First-principles data

Within EAM (force field), eta2-AlCu (+0.8% axial strain in the [100] direction) is found to have an E_strain of 0.528 meV atom⁻¹ and a uniaxial stress (tension positive) of 1.600 GPa.

Within DFT-LDA, TiZrCN [P4/mmm] (+3% axial strain in the [100] direction) is found to have a softest optical mode frequency at q = 0 (negative if unstable) of 226.1 cm-1.

CoTi [P-3m1] was studied in r2SCAN meta-GGA, where its density of states N(E) averaged over approximately EF ± 0.2 eV equals 1.133 states/eV per atom, its spin polarisation in the vicinity of the Fermi level equals -46.12 % and its max. atomic spin moment ms equals 1.989 Bohr magnetons.

Within DFT-LDA, K2Pb2Se5 [C2/c] (lattice parameters set to K2Sn2Se5 values) is found to have a nearest-neighbor distance averaged over all atoms of 2.780 Å and an average Pb-site bond length (5 nearest neighbors) of 2.743 Å.

NaLaRu2O6 [Amm2] (+3% biaxial strain in the (001) plane) was studied in DFT (PBE), where its net magnetic moment μ equals 0.1 Bohr magnetons per atom.

Within MACE-MPA-0+D3(BJ) (machine-learned potential), ordered Sn0.5Si0.5O2 [P21] (+2% biaxial strain parallel to (001)) is found to have an E_strain of 1.645 meV atom⁻¹ and a mean in-plane stress (negative in compression) of 0.759 GPa.

Within MACE-MPA-0 (machine-learned potential), Ni4P3S5 [R3] is found to have a GH of 60.01 GPa, a polycrystalline Young's modulus (Hill) of 151.1 GPa, an elastic stiffness coefficient c11 of 176.8 GPa, an elastic stiffness coefficient c12 of 62.15 GPa, an elastic stiffness coefficient c13 of 70.54 GPa and an elastic stiffness coefficient c33 of 180.8 GPa.

ZrWCu6 [Pmm2] was studied in PW91, where its density of states N(E) averaged over approximately EF ± 0.2 eV equals 0.381 states/eV per atom.